## GaN (gallium mononitride), interstitial Ni (Ni_{i}), Q = +1, S = 1/2, point group ~Cs
PBEsol on HSE06 geometries results
summed spin population Σρ(Ga): 0.03 electrons
summed spin population Σρ(N): 0.29 electrons
summed spin population Σρ(Ni): 0.68 electrons

## InGaZnO4 (indium gallium zinc oxide) in P2/m, monoclinic, S substitutional on O (S_{O}), Ga and Zn ordered in rows, charge +3, spin 1/2, on the O site with 3 In and 1 Zn at a mean 2.12 Å, about C1 symmetry
hybrid DFT (HSE06) results
remark: this charge is never the stable one
summed spin population Σρ(Ga): 0.00 electrons
summed spin population Σρ(In): 0.01 electrons
summed spin population Σρ(O): 0.46 electrons
summed spin population Σρ(S): 0.48 electrons
summed spin population Σρ(Zn): 0.04 electrons

## monoclinic gallium sesquioxide, Mg-vacancy pair (Mg_{Ga}–V_{O}), charge state 0, S = 1/2, at the O site coordinated by 3 Ga (mean bond length 1.91 Å) and the Ga site coordinated by 6 O (mean bond length 2.00 Å), approximately C1 symmetry
DD-PBE0 on HSE06 geometries results
remark: this charge is never the stable one
summed spin population Σρ(Ga): 0.60 electrons
summed spin population Σρ(Mg): 0.06 electrons
summed spin population Σρ(O): 0.34 electrons